RuO4 (C2/c) (-3% biaxial strain in the (100) plane) was studied in rev-vdW-DF2, where its volume equals 14.6 Å³/atom. Cr$_2$MoAu$_{12}$ (I4/m) was studied in r²SCAN (remark: doubtful), where its ΔH$_f$ equals 0.02 eV per atom. Within DFT-LDA, HfSn$_2$Te$_6$ (C2/m) (remark: doubtful) is found to have a D(E) averaged from about 0.2 eV below to about 0.2 eV above E$_F$ of 0.535 states/eV per atom. Within HSE, Rh$_3$Ni$_3$Ru$_2$Al$_8$ (P4/mmm) (+1% biaxial strain in the (001) plane) is found to have a calculated band gap of 0.00 eV.